DFT results

MgZn5Se4Te2 [P31m] / DFT-HSE06 / theoretical minimum direct band gap: 2.238 eV
ZnSrSi [P-6m2], in the unit cell of LaZnSi / HISS / DOS within ~0.2 eV of EF: 0.182 states/eV per atom / mean Fermi speed: 4.159 10⁵ m/s
ZnCu2CrN [P4/mmm] / DFT-PBEsol / lattice constant a: 3.877 angstrom / unit cell dimension c: 3.747 angstrom / crystal density: 7.618 g/cm³ / mean nearest-neighbour (NN) spacing: 2.064 angstrom / distance from chromium to the closest atom in its first coordination shell: 1.874 angstrom / longest Cr bond length in the first coordination shell: 1.874 angstrom
SnGa3Cu2 [Cmmm] / DFT-PBEsol / DOS within ~0.2 eV of EF: 0.390 states/eV per atom
ScOBr [C2/m] / SCAN+rVV10 / average electron effective mass: 2.48 mₑ
rock-salt GeC / DFT-HSE06 / theoretical band gap Eg: 0.00 eV
Mo2C [Pnma], in the unit cell of Nb2C / DFT-r2SCAN / DOS within ~0.4 eV of EF: 0.652 states/eV per atom
Rh2Al3In3 [Pmc21], at 4 GPa / DFT-PBEsol / volume: 17.4 A^3/atom